ordered Hf₀.₈Ti₀.₂N (R3̄m) by DFT-r2SCAN => mass density 12.35 g cm⁻³, decomposition energy (negative if stable) 43 meV per atom, atomisation energy per atom 7.34 eV per atom, density of states at the Fermi energy 0.33 per eV per atom
Ca₃Ga₂O₆ (I4/mmm) by r2SCAN+rVV10 => mass density 4.43 g cm⁻³, decomposition energy (negative if stable) 59 meV per atom, atomisation energy per atom 5.45 eV per atom
CaCd₂As₂(101̄1) slab (P3̄m1) by DFT-r2SCAN => surface energy 0.5 J/m^2
BiSbSeBr (R3̄m) by DFT-HSE06 => computed lowest direct bandgap 0.10 eV